formula; space group; case; functional; result; observed
Ca₂AuBi; #225; -; r2SCAN; "density ρ 7.42 g/cm³; E_compound − E_competing phases 42 meV per atom; E_coh per atom 3.40 eV/atom; DOS at the Fermi level 0.00 per eV per atom"; -
BaPbSe₂; #15; -; r2SCAN; "density ρ 6.11 g/cm³; E_compound − E_competing phases 11 meV per atom; E_coh per atom 4.00 eV/atom"; -
ScZr₁₉Sb₁₂N₃Br; #149; -; r2SCAN; "density ρ 7.54 g/cm³; E_compound − E_competing phases 61 meV per atom; E_coh per atom 5.41 eV/atom; DOS at the Fermi level 0.42 per eV per atom"; -
ScSn; Cmcm; -; r2SCAN; "density ρ 5.72 g/cm³; E_compound − E_competing phases 35 meV per atom; E_coh per atom 4.30 eV/atom; DOS at the Fermi level 0.57 per eV per atom"; -
Ni16Si7PoO32; R3m; -; r2SCAN+U; "density ρ 5.63 g/cm³; E_compound − E_competing phases 77 meV per atom"; -
KY2PaO6; P-3m1; -; r2SCAN+rVV10; "density ρ 6.25 g/cm³; E_compound − E_competing phases 71 meV per atom; E_coh per atom 6.96 eV/atom"; -
Mg₂FeTi₃N₆; #10; -; r2SCAN; "density ρ 4.75 g/cm³; E_compound − E_competing phases 33 meV per atom; E_coh per atom 5.60 eV/atom; DOS at the Fermi level 0.16 per eV per atom"; -
Nb2Mo3O14; Cm; no spin; r2SCAN+rVV10; "density ρ 4.61 g/cm³; E_coh per atom 6.13 eV/atom"; -
Mg₂Cd₁₅Al₂Si₆O₃₂; #2; -; r2SCAN; "density ρ 5.52 g/cm³; E_compound − E_competing phases 42 meV per atom; E_coh per atom 4.68 eV/atom"; -
Ta9Pt2C8; R-3m; -; r2SCAN; "density ρ 15.35 g/cm³; E_compound − E_competing phases 55 meV per atom; E_coh per atom 8.19 eV/atom; DOS at the Fermi level 0.40 per eV per atom"; -
In₂SbS₂; #164; -; r2SCAN+rVV10; "density ρ 4.85 g/cm³; E_compound − E_competing phases 47 meV per atom; E_coh per atom 3.38 eV/atom"; -
Zr4InGa11; I4/mmm; -; r2SCAN; "density ρ 7.36 g/cm³; E_compound − E_competing phases 61 meV per atom; E_coh per atom 3.97 eV/atom; DOS at the Fermi level 0.37 per eV per atom"; -
Mg₄HgAl₂Se₈; #3; -; r2SCAN; "density ρ 4.15 g/cm³; E_compound − E_competing phases 29 meV per atom; E_coh per atom 3.46 eV/atom"; -
Ba₃Sc₄O₉; #166; -; r2SCAN+rVV10; "density ρ 5.36 g/cm³; E_compound − E_competing phases -20 meV per atom; E_coh per atom 6.67 eV/atom"; -
CsSc₄As₂Te₃; #187; -; r2SCAN; "density ρ 5.22 g/cm³; E_compound − E_competing phases 49 meV per atom; E_coh per atom 4.42 eV/atom; DOS at the Fermi level 0.34 per eV per atom"; -
Ba₃ScPt₂Zn₂O₃; #129; -; r2SCAN; "density ρ 7.68 g/cm³; E_compound − E_competing phases 38 meV per atom; E_coh per atom 4.99 eV/atom; DOS at the Fermi level 0.11 per eV per atom"; -
Sc₅O₄N₂; #63; -; r2SCAN; "density ρ 4.25 g/cm³; E_compound − E_competing phases 97 meV per atom; E_coh per atom 6.81 eV/atom; DOS at the Fermi level 0.27 per eV per atom"; -
Hf₂Ru₄SnGe; #123; -; r2SCAN; "density ρ 12.58 g/cm³; E_compound − E_competing phases 13 meV per atom; E_coh per atom 6.31 eV/atom"; -
Li₄Ba₆Sr₆Ag₂Sc₆Hf₃O₂₄Te₆; #22; -; r2SCAN; "density ρ 5.92 g/cm³; E_compound − E_competing phases 59 meV per atom; E_coh per atom 5.77 eV/atom"; -
KAsF₆; #148; -; r2SCAN; "density ρ 3.43 g/cm³; E_coh per atom 3.77 eV/atom"; -
SrIrTlH6; F-43m; -; r2SCAN; "density ρ 6.82 g/cm³; E_coh per atom 3.19 eV/atom"; -
NbIn₇Sb₈; #216; -; r2SCAN+rVV10; "density ρ 5.64 g/cm³; E_compound − E_competing phases 144 meV per atom; E_coh per atom 3.06 eV/atom"; -
Zr₃CoAs₂; #62; -; r2SCAN; "density ρ 7.43 g/cm³; E_compound − E_competing phases 38 meV per atom; E_coh per atom 5.56 eV/atom; DOS at the Fermi level 0.53 per eV per atom"; -
Y₂Bi₄O₈Te; #123; -; r2SCAN+rVV10; "density ρ 7.37 g/cm³; E_compound − E_competing phases 1 meV per atom; E_coh per atom 5.05 eV/atom"; -
Nb₅S₂; #139; -; r2SCAN+D4; "density ρ 7.28 g/cm³; E_compound − E_competing phases 46 meV per atom; DOS at the Fermi level 0.68 per eV per atom"; -
BaMg₂Bi₂; #164; -; r2SCAN; "density ρ 5.85 g/cm³; E_compound − E_competing phases -101 meV per atom; E_coh per atom 2.80 eV/atom"; density = 5.95 g/cm³ (Al2CaSi2 type, X-ray density)
Bi2TeF4; Cm; -; r2SCAN+D4; density ρ 7.71 g/cm³; -
BaCoS2; P21/m; -; r2SCAN; "density ρ 4.67 g/cm³; E_compound − E_competing phases 53 meV per atom; E_coh per atom 4.58 eV/atom"; -
Cs2Zn3S4; Ibam; -; r2SCAN; "density ρ 4.23 g/cm³; E_compound − E_competing phases -35 meV per atom; E_coh per atom 3.13 eV/atom"; density = 4.22 g/cm³ (Cs2Mn3S4 type, directly measured density)
Ca₅Sn₂; #66; -; r2SCAN; "density ρ 3.20 g/cm³; E_compound − E_competing phases 50 meV per atom; E_coh per atom 3.02 eV/atom"; -
CaFe₄B₄; #86; -; r2SCAN; "density ρ 5.35 g/cm³; E_compound − E_competing phases 37 meV per atom; E_coh per atom 5.31 eV/atom; DOS at the Fermi level 0.15 per eV per atom"; -
SrSc34O3N32; I4/m; -; r2SCAN; "density ρ 4.36 g/cm³; E_coh per atom 6.55 eV/atom; DOS at the Fermi level 0.083 per eV per atom"; -